DFT results

Within r²SCAN+rVV10, an isolated Au adatom at the B-type step (triangular microfacet) on Hf(0001) (remark: this method missed its lab check on barriers; the program warned about an electronic state; the slab's magnetism may be an artefact) is found to have a barrier for descending the step by exchange, from its upper edge of 0.660 eV and a Ehrlich-Schwoebel barrier by exchange (descent saddle less terrace saddle) of 0.478 eV.